According to LAK, As1 Ca2 Cs2 P1 (P4mm) has a formation energy of -1.0 eV/atom. According to DFT-LDA, Al8 Cu2 Ni2 Ru1 W3 (Fmmm) (remark: doubtful: it includes the strain energy of another functional's geometry) has a formation energy of -0.2 eV/atom. According to HSE06 hybrid DFT, Ga2 In3 P5 (I-4m2) (remark: doubtful: it includes the strain energy of another functional's geometry) has a formation energy of -0.4 eV/atom. At the HSE06 hybrid DFT level, K1 N2 Nb1 (Fd-3m) (remark: doubtful: two programs disagree under PBEsol) shows a formation energy of -0.8 eV/atom. At the SevenNet-0 (machine-learned potential) level, Be1 Te4 Zn3 (P-4m2) shows a formation energy of -0.5 eV/atom. According to MS0, LiAlS2 (I-42d) has a formation energy of -1.5 eV/atom. At the r2SCAN meta-GGA level, Al1 Mo1 N2 (P-3m1) (remark: doubtful) shows a formation energy of -0.9 eV/atom. At the r2SCAN meta-GGA level, Co3 N1 P1 (Cmcm) shows a formation energy of -0.1 eV/atom. At the r2SCAN meta-GGA level, IrCuAl (Imma) shows a formation energy of -0.3 eV/atom. According to rev-vdW-DF2, Al3 Ga1 La4 (C2/m) has a formation energy of -0.5 eV/atom. According to AM05, Cd1 Pb1 Se3 Zn1 (P3m1) has a formation energy of -0.4 eV/atom. According to DFT-LDA, Al1 Cl4 Hg2 In1 (Cm) (remark: doubtful: it includes the strain energy of another functional's geometry) has a formation energy of -1.0 eV/atom. At the r2SCAN meta-GGA level, Al2 Pb1 S4 (I422) shows a formation energy of -1.1 eV/atom. At the r2SCAN meta-GGA level, Al8 Mo1 Ni1 Ta2 (P3m1) shows a formation energy of -0.3 eV/atom. At the r2SCAN meta-GGA level, Ir5 P5 Ta4 (I-4) shows a formation energy of -0.6 eV/atom. According to rev-vdW-DF2, Se1 Te2 (P-3m1) has a formation energy of 0.0 eV/atom.